formula & system & method & remark & intrinsic activation energy of the surface step, from the adsorbed reactant [eV] \\
\hline
the reaction iPr-amd* → CH3CH(CH3)NCCH3* + CH3CH(CH3)N* on Co/Si-terminated CoSi2(110) & iPr-amd: N,N'-diisopropylacetamidinate & RPBE//rev-vdW-DF2 & - & 0.91 \\
reaction Hf(N(CH3)2)3Cp(NH)* → Hf(HN(CH3)2)(N(CH3)2)2CpN* on Hf/N-terminated HfN(100) & - & r²SCAN+rVV10//rev-vdW-DF2 & the same calculation in rev-vdW-DF2 missed its lab check & 3.04 \\